bare Ru(0001) versus amorphous SiO2 with 4.1 OH per nm², initial uptake of tricarbonyl(2,3-dimethylbutadiene)ruthenium after the inhibitor (dimethylamino)trimethylsilane (100 Pa; a layer with a one-molecule gap in each cell wherever it stays), precursor at 10 Pa / transition-state theory on optB88-vdW//r²SCAN+rVV10 (no better than guessing on published processes) (remark: r2SCAN+rVV10 missed its lab check on sticking probabilities; first steps on ideal surfaces, not a film's selectivity; one patch of a glass that a learned potential made; the slab has a lower form; this approach missed its lab check on selectivity; uptake on Ru(0001) may be too high; uptake on SiO2 is rough) / log10 of the uptake selectivity for Ru(0001) over SiO$_{2}$ (ratio of rates) at 150 °C 23.7
diamond cubic silicon (space group Fd$\bar{3}$m, No. 227), point defect $\mathrm{Re_{Si}}$, charge +1, spin 1, about Td symmetry, nucleus: Si with 4 Si at 2.35 to 2.37 Å, 3.88 Å from the atom with the most spin, mean of 12 alike / r²SCAN on HSE06 geometries / Voronoi spin population of the atom 0.027 electrons
P21/c monoclinic phase of Hf$_{0.5}$Zr$_{0.5}$O$_{2}$ with Mg dopants at 3.12% of cation sites and charge-neutralizing O vacancies at 1.56% of sites, epitaxial constraint: polar phase (001), biaxial strain 0%, orientation of lowest energy for this phase, 1 SQS, Zr$_{16}$Hf$_{15}$MgO$_{63}$ / r²SCAN+rVV10 / β 98.7 degrees / volume per cation 34.37 Å3 / (σ$_{xx}$ + σ$_{yy}$)/2 with z along the plane normal, tensile positive -0.9 GPa
Mn substituting for W adjacent to V_S in free-standing monolayer 2H-WS$_{2}$ / HSE06 (remark: such sites, shapes and spins missed their lab check) / N_↑ − N_↓ (q = -2) 3 μ_B / shortest Mn–S interatomic distance at charge -2 2.30 Å / net atomic charge of Mn from Bader analysis, charge state -2 1.13 e
TaH2(NH2)Cp2 adsorbed on N-terminated ε-TaN(10-11) / rev-vdW-DF2 (remark: this method missed its lab check) / ΔE$_{form}$ (ref. Ta(s), CH$_{4}$(g), NH$_{3}$(g), H$_{2}$(g)) 6.35 eV
substrate-free ZrO$_{2}$ film 2 cation layers thick, cut parallel to the (211) plane of the antipolar Pbca crystal, indexed with a = 10.1 Å, b = 5.3 Å, c = 5.1 Å, no adsorbates / r²SCAN+rVV10 (remark: not checked against measurements; it may have no barrier to the lower form; only metastable; the k-mesh can miss a band edge) / depth of the bulk conduction band minimum below the mean vacuum level of the two faces 2.96 eV
methylated amorphous SiO2 (a model of SiOCH), with 2.8 Si-CH3 and 1.4 OH per nm², carrying the product of O-H* + RuCpEt(CO)2 → O-RuEt(CO)2* + CpH, H2 adsorbed, 1.45 nm² cell / transition-state theory on ωB97M-V//r²SCAN+rVV10 (remark: not checked against measurements; one patch of a glass that a learned potential made; the adsorbed molecule has a nearly broken bond; the slab may have a lower form) / base-10 logarithm of the rate constant for desorption of the intact molecule in s⁻¹ at 150 °C 12.4 / base-10 logarithm of the rate constant for desorption of the intact molecule in s⁻¹ at 250 °C 13.0
amorphous 2:1:3 indium-gallium-zinc oxide, O atom (bonded to 1 In and 3 Zn at 1.87 to 2.31 Å), pristine structure from quench run 1 / LAK on r²SCAN geometries (remark: such values missed their lab check; a learned potential made the glass) / nuclear quadrupole coupling constant C_Q of ¹⁷O 2.24 MHz
PdF$_{2}$ (palladium(II) fluoride) (space group Pbca, No. 61) / rev-vdW-DF2 (remark: open d shells are described poorly without a U) / maximum phonon frequency without non-analytical term correction (NAC) 375 cm-1 / phonon zero-point energy 0.042 eV per atom / lattice vibrational entropy at T = 298 K per mol of formula units 81.2 J/(mol K)
a free-standing (110) film of 8 cation layers cut from cubic (Fm-3m) HfO2, with 3 H2O taken up on each face per 36 Å² cell / LDA on r²SCAN+rVV10 geometries (remark: not checked against measurements; the film left that phase as it relaxed, and what it became depends on the search) / slab energy in excess of the bulk crystal and free H$_{2}$O at 0 K, divided by the total area of both surfaces -1.055 J/m2 / E$_{rel}$ w.r.t. monoclinic P21/c bulk and H$_{2}$O(g) at 0 K -129.6 meV per cation
initially bare RuAl(110), after adsorbing 4.0 Br per nm², 1.00 nm² cell / RPBE//r²SCAN+rVV10 (remark: r2SCAN+rVV10 missed its lab check on level shifts; r2SCAN+rVV10's magnetism here may be an artefact) / WF 4.63 eV / modification-induced work function change, ΔΦ 0.05 eV
gaseous CrI2, name: chromium diiodide / ωB97M-V//ωB97X-D3(BJ) (remark: not checked against measurements) / adiabatic ionization energy (AIE) including structural rearrangement of the cation 8.94 eV / AEA 3.04 eV